DFT results

## Mn₂FePtNi₄ (space group Cmmm, no. 65)
HSE06 results
enthalpy of formation: -0.32 eV per atom